DFT results

* 4H-carborundum, gallium-oxygen pair (Ga_{Si}–O_{C}), 4H host, defect charge -1, C site (C–Si 4 × 1.89 Å) and Si site (Si–C 4 × 1.89–1.90 Å): DFT-r2SCAN ⟨q_Bader⟩ over 2 Si atoms at 2.3 Å from the defect centre 2.88 e, Bader partial charge q on one carbon atom lying 2.3 Å from the defect center -2.55 e, Bader partial charge q on one silicon atom lying 2.4 Å from the defect center 1.87 e, ⟨q_Bader⟩ over 2 C atoms at 2.7 Å from the defect centre -2.55 e, Bader partial charge q on one carbon atom lying 3.0 Å from the defect center -2.79 e, Bader partial charge q on one carbon atom lying 3.1 Å from the defect center -2.79 e
* Si(100)-(2×1):H with H–Si–Si–H dimers, surface Si atom (bonded to H and 2 Si; 0.1 Å above the adsorbate-free surface's top heavy atom) beside adsorbed atomic H, at a coverage of 0.85/nm²: r2SCAN on r2SCAN+rVV10 geometries (remark: a bond of the surface opens; less sure, as electrons probably drifted into a level that the hole pulls down) final-state Bader charge of Si, including the core-hole charge -0.50 e, m_spin at the Si site (core hole present) 0.16 μB
* bare cubic TaN(100), distorted, Si atom (in SiH2; bonded to 2 H, and to N of the surface) of reacted SiH3Cl (split into SiH2 (on N and Ta), H (on Ta) and Cl (on Ta)), coverage 0.65 per nm²: r2SCAN on r2SCAN+rVV10 geometries (remark: the thin slab distorts; the surface is metastable, as it has a lower form; other products may be lower) ground-state Bader charge of Si 1.49 e, final-state Bader charge of Si, including the core-hole charge 1.13 e, adsorbate's uptake of Bader electrons in response to core ionisation (overstates the charge transfer) 0.86
* bare (0001)-oriented β-Si₃N₄ surface, Si atom (bonded to 4 O, and to N of the surface) of intact adsorbed Si(OEt)4, at a coverage of 0.67/nm²: r2SCAN on r2SCAN+rVV10 geometries (remark: the surface is metastable, as it has a lower form; partly dissociated, with a bond stretched by over 18%) ground-state Bader charge of Si 3.17 e, final-state Bader charge of Si, including the core-hole charge 3.21 e, adsorbate's uptake of Bader electrons in response to core ionisation (overstates the charge transfer) 0.39
* monoclinic ZrO2 (P21/c), Si on Zr's site next to Sr on Zr's site, charge -2, atom: Si with 4 O at 1.61 to 1.69 Å, part of the defect: DFT-r2SCAN ground-state Bader charge of Si 3.16 e
* Ti₃AlC(001)/m-HfO₂(001)/Ti₃AlC(001) stack, added Si atom (bonded to 4 O at 1.63 to 1.67 Å; 2.9 Å into the monoclinic HfO2(001) from the electrode's outer plane) at Si on Hf's site (2.9 Å into the monoclinic HfO2(001) from the electrode's outer plane) in a stack: DFT-r2SCAN (remark: one small model of the interface; the stack's own moments are left out) ground-state Bader charge of Si 3.31 e, electron gain on the core-hole atom in bands within about 1 eV of the Fermi level 0.05
* hydroxylated (0001) surface of α-Al₂O₃ with a bridging OH density of 15.3 nm⁻², Si atom (in a molecule with no bond to the surface; bonded to 2 N and 2 C) of intact adsorbed SiMe2(NMe2)2, at a coverage of 0.73/nm²: r2SCAN on r2SCAN+rVV10 geometries ground-state Bader charge of Si 2.94 e, final-state Bader charge of Si, including the core-hole charge 2.40 e, adsorbate's uptake of Bader electrons in response to core ionisation (overstates the charge transfer) 0.07
* Si0.5Ge0.5(100), with OH on each dimer's Si and H on its Ge, on alternate sides of the row, surface Si atom (bonded to O, Si and Ge, and to Cl of the adsorbate; 1.5 Å below the adsorbate-free surface's top heavy atom) beside reacted Cl2 (split into Cl (on Ge) and Cl (on Si)), coverage 0.82 per nm²: r2SCAN on r2SCAN+rVV10 geometries (remark: one random arrangement of the alloy; other products may be lower) ground-state Bader charge of Si 1.56 e, final-state Bader charge of Si, including the core-hole charge 0.86 e
* PtAl₂ (platinum dialuminide) (#225), vacancy-assisted silicon migration, on the Al sublattice, in a pair with one Al vacancy: DFT-r2SCAN QTAIM charge of Si in the ground-state configuration 0.77 e, m_Si, lowest-energy state 0 μB, ΔV_rel (ground state) -9.0 Å3, d_min(Si-Pt) in the lowest-energy configuration 2.47 Å, d_min(Si-Al) in the lowest-energy configuration 2.91 Å
* HfO₂(001) (monoclinic, clean surface), Si atom (bonded to 3 H and Si) of intact adsorbed Si2H6, at a coverage of 0.95/nm²: r2SCAN on r2SCAN+rVV10 geometries (remark: the surface is metastable, as it has a lower form; at best metastable, as a reacted form is lower; a bond of the surface opens) ground-state Bader charge of Si 2.26 e, final-state Bader charge of Si, including the core-hole charge 0.84 e, adsorbate's uptake of Bader electrons in response to core ionisation (overstates the charge transfer) 0.19
* AlAs (aluminium arsenide), silicon-silicon pair (Si_{Al}–Si_{Al}), charge 0, atom: Si with 3 As at 2.40 Å and 3 Al at 2.94 to 2.96 Å, part of the defect: DFT-r2SCAN ground-state Bader charge of Si 0.59 e
* pristine copper (111) substrate, Si atom (bonded to N and 3 C) of intact adsorbed SiMe3(NH2), at a coverage of 1.14/nm²: r2SCAN on r2SCAN+rVV10 geometries (remark: the hole is probably overscreened in this small cell) final-state Bader charge of Si, including the core-hole charge 2.10 e, adsorbate's uptake of Bader electrons in response to core ionisation (overstates the charge transfer) 0.36
* c-boron nitride, oxygen-silicon pair (O_{N}–Si_{B}), charge 0, atom: Si with 1 O at 1.68 Å, 3 N at 1.73 to 1.91 Å and 1 B at 2.05 Å, part of the defect: DFT-r2SCAN ground-state Bader charge of Si 2.90 e
* silylated SiO₂ (α-cristobalite, (101) face) with 2.4 –OSi(CH₃)₃ and 2.4 residual OH per nm², surface Si atom (bonded to O and 2 C, and to F of the adsorbate; 1.4 Å below the adsorbate-free surface's top heavy atom) beside reacted SF4 (split into CH3F3S (with CH3 from the slab, with no bond to the surface) and F (on Si)), at a coverage of 0.61/nm²: r2SCAN on r2SCAN+rVV10 geometries (remark: one of several forms of this termination; other products may be lower) ground-state Bader charge of Si 3.01 e, final-state Bader charge of Si, including the core-hole charge 2.56 e
* HfN (Fm-3m), Si on N's site at the coherent twin boundary through the cations on (111): DFT-r2SCAN Bader charge of Si at the site nearest the fault plane -1.76 e, nearest-neighbour distance of Si at the site closest to the fault plane 2.411 Å, QTAIM charge of Si at a site remote from the fault -1.82 e, Si nearest-neighbour distance far from the fault plane 2.401 Å, defect relaxation volume away from the fault, in the bulk-like region 13.6 Å3
* A-lanthanum sesquioxide, silicon-hydrogen pair (Si_{La}–Hᵢ), charge +2, atom: Si with 4 O at 1.65 to 1.67 Å, part of the defect: DFT-r2SCAN ground-state Bader charge of Si 3.15 e